DFT results

RPBE on r2SCAN+rVV10 geometries gives one In atom on free-standing monolayer InSe with one Se vacancy in the upper face (remark: not checked against measurements) a through-layer migration barrier for an atom landing on the upper face, relative to its landing site of 1.83 eV and a crossing barrier from the lower face to the upper face, with the landed adatom as initial state of 1.96 eV.
r2SCAN+rVV10 gives bis(cyclopentadienyl)dihydridomolybdenum adsorbed on a full inhibitor layer of bis(dimethylamino)dimethylsilane (bound by SiMe2(NMe2)2 → SiC6H17N2* + ½ H2; 2.0 per nm²), less one molecule per cell, on pristine Mo(110) (simulation cell cross-section 1.54 nm²) a d_min(H_molecule–Mo_surface) of 1.87 Å, a shortest Mo_mol···Mo_surf contact of 2.66 Å, a height of the precursor Mo atom above the topmost heavy atom of the undisturbed layer of -2.5 Å and a sum of the Bader net atomic charges over the adsorbed molecule of -1.23 e.
PBEsol on HSE06 geometries gives a Mg atom occupying a Zn lattice site adjacent to a Zn vacancy (Mg_Zn–V_Zn) in B4 OZn (charge +1, spin 3/2, about Cs symmetry, nucleus: Zn with 4 O at 1.94 to 2.00 Å, 2.0 Å from the atom with the most spin, mean of 2 alike, the higher in isotropic coupling's size of 2 such) (remark: the isotropic part lacks core polarization) a ⁶⁷Zn isotropic hyperfine interaction A_iso of -5.60 MHz and a ⁶⁷Zn dipolar hyperfine coupling T (A∥ = a_iso + 2T) of -0.58 MHz.
LDA gives P21/c HfO2 with 12.5% of the cations replaced by Si (cell and ions relaxed to zero stress, single Hf28Si4O64 SQS cell) (remark: not checked against measurements; the monoclinic phase is strongly distorted) a mean high-frequency relative permittivity of 4.80.
ωB97X-D3(BJ) predicts that gaseous Me2C=CH2⁺ (doublet, cation of: isobutene) has a CH2 group charge (Hirshfeld) of 0.36 e, a net Hirshfeld charge on the carbon atom carrying no hydrogen atoms of 0.13 e, a Hirshfeld charge q(CH3) per group of 0.25 e, a CH2 group Hirshfeld spin population of 0.59, a Hirshfeld spin density on the carbon bearing no hydrogen atoms of 0.24 and a ρ_spin per CH3 group (Hirshfeld) of 0.08.
LDA gives Te-doped polar orthorhombic HfO2 (Pca2₁) with Te on 3.12% of cation sites (zero stress, single Hf31TeO64 SQS, single domain, axis 1 ∥ long axis, axis 3 ∥ P (fluorite reference)) (remark: not checked against measurements) a piezoelectric coefficient e33 of -1.34 C m⁻², a piezoelectric coefficient e31 of -1.32 C m⁻², a piezoelectric coefficient e32 of -1.32 C m⁻², a piezoelectric coefficient e15 of -0.19 C m⁻² and a piezoelectric coefficient e24 of 0.67 C m⁻².
r2SCAN + Boltzmann transport with a constant mean free path predicts that AuGaMg in P-62m (relaxed using the r2SCAN functional) (remark: not checked against measurements) has a transverse orbital magnetoresistance ratio averaged over three axes for field times mean free path of 100 T nm of 2.4 %, a transverse orbital magnetoresistance ratio averaged over three axes for field times mean free path of 1000 T nm of 52 %, a longitudinal orbital MR (three-axis average, field × mean free path = 100 T nm) of 1.2 % and a longitudinal orbital MR (three-axis average, field × mean free path = 1000 T nm) of 17 %.
ωB97M-V//r2SCAN+rVV10 gives pyrrole adsorbed on Si(100)-(2×1), with one Cl on each dimer atom (molecular adsorption, coverage 0.85 nm⁻²) (remark: not checked against measurements) a ΔE_ads (negative means binding) of -0.29 eV.
LAK + Boltzmann transport with a constant relaxation time predicts that CaAuBi in F-43m (r2SCAN structure) (remark: the same calculation in r2SCAN missed its lab check on Hall coefficients for a constant mean free path; without dispersion, so weakly bound layers or chains may lie too far apart) has an ordinary low-field Hall coefficient R_H at 295 K (negative for electrons) of -71.8 ×10⁻¹⁰ m³/C.
LAK on r2SCAN geometries gives an In atom (bonded to 6 O at 2.08 to 2.33 Å) in amorphous phase of In-Ga-Zn-O with 4:1:1 cation stoichiometry (non-defective cell, melt-quench realization 1) (remark: such values missed their lab check, which had only other elements; a learned potential made the glass) a quadrupole coupling constant C_Q of ¹¹⁵In of -186 MHz.
ωB97M-V//r2SCAN+rVV10 with a CCSD(T) cluster correction gives the reaction O-H* + SiMe3(NMe2) → O-SiMe3* + HNMe2 (SiMe3(NMe2) = (dimethylamino)trimethylsilane) on OH/NH-covered β-Si3N4(0001), with 6.0 OH nm⁻² and 6.0 NH nm⁻² (simulation cell cross-section 1.50 nm²) (remark: not checked against measurements; the slab has a lower form) a reaction energy to the adsorbed products, relative to the separated reactants of -1.60 eV, a reaction energy between isolated reactants and isolated products of -1.05 eV and an E_des of the gaseous product of 0.54 eV.
B3LYP-D4/C-PCM gives the first intermediate in the aqueous cleavage of the V-O bond of VO(OH)2-OVO(OH)2 (a cluster model of V2O5) by H2O2 (keeping its O-O bond) (3 further explicit waters, etchant at 1 mol/L, a path on which the metal first binds the new group; at this point: with the bond whole and a new group other than water on the metal) a V(central)–O(leaving) bond length of 1.917 Å.
PBEsol gives Pt_6 on clean distorted-cubic TaN(100) (adsorption only, no surface reaction) (remark: the same calculation in r2SCAN+rVV10 missed its lab check; the thin slab's layers came apart, and that gain counts as binding; a soft, vacancy-free slab, unlike the real crystal) an energy of the heaped or upright form less the flat-lying form of 1.52 eV.
BEEF-vdW on rev-vdW-DF2 geometries gives an ordered monolayer of the silanetriol C6H8O3Si (O-H* + R-Si(OH)3 → O-Si(OH)2R* + H2O, R = phenyl) on hydroxylated α-Al2O3(0001), with 15.3 bridging OH per nm² (3.41 molecules per nm², 2 per cell) (remark: this kind of calculation missed its lab check; such changes were mostly too negative; the silanes aren't cross-linked) a ΔWF upon coating (vacuum-level offset, band bending not included) of 0.34 eV.
DD-PBE0 gives self-trapped holes (a peroxide at charge +2) in amorphous In-Ga-Zn oxide (In:Ga:Zn = 10:1:1) (on atoms within a few Å of an O site at the top of the valence band, originally bonded to Ga at 1.90 Å, Zn at 2.07 Å, In at 2.20 Å, In at 2.27 Å) (remark: a learned potential made the glass; not checked against measurements, and a related check on crystals missed; a single hole may be bound too weakly; one site in one model) an effective U parameter (correlation energy) of -1.00 eV.
DD-PBE0 on HSE06 geometries predicts that Fe on Ga's site next to interstitial H in wurtzite GaN in P63mc (charge 0, spin 2, about Cs symmetry, nucleus: Ga with 4 N at 1.92 to 1.96 Å, 3.25 Å from the atom with the most spin, mean of 2 alike) (remark: the isotropic part lacks core polarization) has an A_iso(⁶⁹Ga) of 17.0 MHz and an anisotropic part (A∥ − a_iso)/2 of the ⁶⁹Ga hyperfine interaction of 1.25 MHz.
transition-state theory on rev-vdW-DF2//r2SCAN+rVV10 predicts that the reaction O-H* + Si3H8 → O-SiH(SiH3)2* + H2 on methylated amorphous SiO2 (a model of SiOCH), with 2.8 Si-CH3 and 1.4 OH per nm² (1.45 nm² cell, gas at 10 Pa) (remark: this method missed its lab check on sticking probabilities; one patch of a glass that a learned potential made; the slab may have a lower form) has a log₁₀ of the net reaction rate per surface site (s⁻¹) at 150 °C, side reactions ignored of -13.1, a log₁₀ of the net reaction rate per surface site (s⁻¹) at 250 °C, side reactions ignored of -10.7, a log₁₀ of the net reaction rate per surface site (s⁻¹) at 350 °C, side reactions ignored of -9.1 and a log₁₀ of the net reaction rate per surface site (s⁻¹) at 450 °C, side reactions ignored of -7.9.
r2SCAN predicts that a substitutional lead impurity at the Σ5 (210)[001] symmetric tilt grain boundary in face-centered cubic aluminum (GB area per Pb atom 0.18 nm², pulled perpendicular to the GB at 0 K with Poisson contraction suppressed, GBs spaced 15 Å apart in a 32-site bicrystal of minimum transverse size 4.0 Å, strain referred to the length L_0 of the pure bicrystal) has a distance between the Al-Al neighbours that the load stretches most (at 0% strain) of 2.76 Å and a radius of the largest cavity at a strain of 0%, from its centre to the nearest nucleus of 2.5 Å.
DD-PBE0 gives interstitial O in amorphous InGaZnO4 of low density (4.75 g/cm³) (at a site where it rests at charge 0 as a peroxide ion, with O bonded to Ga at 1.91 Å, In at 2.21 Å, and O bonded to Zn at 2.06 Å, In at 2.22 Å) (remark: a learned potential made the glass; not checked against measurements, and a related check on crystals missed; a single hole may be bound too weakly; one site in one model; a lower form of another sort isn't counted) a (-/0) level's depth below the conduction band minimum of 1.42 eV, a (2-/-) level's depth below the conduction band minimum of 1.98 eV, a (-/0) level relative to the valence band maximum of 2.36 eV and a (2-/-) level relative to the valence band maximum of 1.80 eV.
HSE06 on r2SCAN geometries predicts that a Zn atom (bonded to 4 O; 3.76 Å from the defect) at an O vacancy holding two H (charge +2; as one H on metal and a hydroxyl; the missing O was bonded to 1 In, 1 Ga and 2 Zn; nearest metals Ga at 1.9 Å, Zn at 2.0 Å, Zn at 2.2 Å, In at 3.1 Å and Ga at 3.5 Å) in amorphous In-Ga-Zn oxide (In:Ga:Zn = 1:3:6) (remark: such values missed their lab check; a learned potential made the glass) has a ⁶⁷Zn NMR quadrupolar coupling parameter C_Q of -17.7 MHz.
r2SCAN+rVV10 gives a missing W atom in an unsupported single layer of 2H-WSe2 under an in-plane biaxial tensile strain of 4% a lowest-energy charge state for a mid-gap Fermi level of 0.00 e.
ωB97M-V//ωB97X-D3(BJ) predicts that gaseous BHEt (name: ethylhydridoboron) has a cation energy change on optimisation from the neutral molecule's geometry of -1.06 eV.
ωB97M-V//ωB97X-D3(BJ) gives the gas-phase dissociation GaCl2(StBu)⁺ → GaCl2 + StBu⁺ (rearranged) (remark: not checked against measurements) a 0 K dissociation energy of 0.58 eV.
r2SCAN+rVV10//rev-vdW-DF2 gives CHCHCCHC* → CHCCHC* + CH* on Ni(111) (remark: the same calculation in rev-vdW-DF2 missed its lab check; the barrier may be too low, as DFT didn't follow the whole path) a barrier height from the adsorbed reactant to the transition state of 1.35 eV.